Computed values

Na3MgSbTe (space group P4/nmm)
functional: mBJ
computed minimum direct gap minus fundamental gap with the modified Becke–Johnson potential: 0.00 eV

KTeF5 (space group P4/nmm)
functional: mBJ
computed minimum direct gap minus fundamental gap with the modified Becke–Johnson potential: 0.00 eV